DFT results

r²SCAN gives Li2Ca7TlN2 [Cmmm] a Tl 6s electron count per atom (filled states) of 1.7, an occupied Tl 6s band centre relative to E$_F$ of -6.51 eV, a Tl 6p electron count per atom (filled states) of 3.6, an occupied Tl 6p band centre relative to E$_F$ of -0.85 eV, a N 2p electron count per atom (filled states) of 4.9 and an occupied N 2p band centre relative to E$_F$ of -2.24 eV.

r2SCAN+rVV10 predicts that monoclinic C$_{16}$H$_{11}$BrO [Pc, no. 7] has an avg. Bader charge (C) of 0.03 e, an avg. Bader charge (H) of 0.07 e, an avg. Bader charge (O) of -1.21 e and an avg. Bader charge (Br) of -0.09 e.

r2SCAN+rVV10 predicts that the 237Np Mössbauer effect in monoclinic Rb$_2$BaNpS$_4$ [P2/m, no. 10] has a neptunium isomer shift referenced to NpAl$_2$ of -1 mm/s.

r2SCAN+rVV10 gives antifluorite K2PtCl6 [Fm-3m] a cohesive energy per atom with spin-orbit coupling (SOC) of 3.20 eV atom⁻¹.